At the r2SCAN on HSE06 geometries level, interstitial Rh in 4H-SiC [P63mc] (4H polytype, charge +1, spin 1, about C3v symmetry, nucleus: C with 4 Si at 1.85 to 2.04 Å and 1 Rh at 2.19 Å, 2.19 Å from the atom with the most spin, mean of 3 alike) (remark: the ground state is unsure) shows a site spin magnetisation (Voronoi-cell integration) of 0.046 electrons. According to r2SCAN on HSE06 geometries, a boron–aluminum defect pair (B_Si–Al_Si) in hafnon (HfO4Si) (charge -1, spin 1/2, about Cs symmetry, nucleus: O with 1 Al at 1.73 Å and 2 Hf at 2.04 to 2.15 Å, 2.77 Å from the atom with the most spin, mean of 2 alike) has a site spin magnetisation (Voronoi-cell integration) of 0.028 electrons. According to PBEsol on HSE06 geometries, a strontium–germanium defect pair (Sr_Zr–Ge_Zr) in monoclinic O2Zr [P21/c, monoclinic] (charge -1, spin 1/2, about C1 symmetry, nucleus: Zr with 7 O at 2.07 to 2.21 Å, 2.16 Å from the atom with the most spin) (remark: this charge is never the stable one) has a site spin magnetisation (Voronoi-cell integration) of -0.004 electrons. According to PBEsol on HSE06 geometries, Au on Si's site next to interstitial Cr in diamond cubic Si [Fd-3m] (charge 0, spin 3/2, about C3v symmetry, nucleus: Si with 4 Si at 2.32 to 2.42 Å and 1 Cr at 2.51 Å, 2.51 Å from the atom with the most spin, mean of 3 alike) (remark: may be spin-contaminated; sensitive to the k-mesh) has a site spin magnetisation (Voronoi-cell integration) of 0.092 electrons. According to DD-PBE0 on HSE06 geometries, Sn on Ge's site next to interstitial H in zinc-blende SiGe [F-43m] (an ordered alloy, charge 0, spin 1/2, about C3v symmetry, nucleus: Si with 1 H at 1.56 Å, 3 Ge at 2.39 Å and 1 Sn at 2.85 Å, 2.85 Å from the atom with the most spin) (remark: this charge is never the stable one; sensitive to the k-mesh) has a site spin magnetisation (Voronoi-cell integration) of 0.053 electrons. At the PBEsol on HSE06 geometries level, a tin–niobium defect pair (Sn_Hf–Nb_Hf) in monoclinic HfO2 [P21/c, monoclinic] (charge 0, spin 1/2, about C1 symmetry, nucleus: Hf with 7 O at 2.05 to 2.25 Å, 3.4 Å from the atom with the most spin) shows a site spin magnetisation (Voronoi-cell integration) of 0.013 electrons. According to HSE06 hybrid DFT, a vacancy–silicon defect pair (v_P–Si_Ga) in gallium phosphide GaP (charge -1, spin 1/2, about C1 symmetry, nucleus: P with 4 Ga at 2.35 to 2.39 Å, 2.39 Å from the atom with the most spin) (remark: a lower, rearranged state exists) has a site spin magnetisation (Voronoi-cell integration) of 0.060 electrons, a Ns↑ − Ns↓ in the atom's PAW sphere of 0.006 electrons, a p-projected spin magnetization within the atom's PAW sphere of 0.023 electrons and a Nd↑ − Nd↓ in the atom's PAW sphere of 0.003 electrons. At the DD-PBE0 on HSE06 geometries level, a rhenium atom occupying a silicon lattice site in beta-N4Si3 [P63/m, hexagonal] (charge +1, spin 1, about Cs symmetry, nucleus: Re with 4 N at 1.85 to 1.94 Å, part of the defect and with the most spin) shows a site spin magnetisation (Voronoi-cell integration) of 1.345 electrons.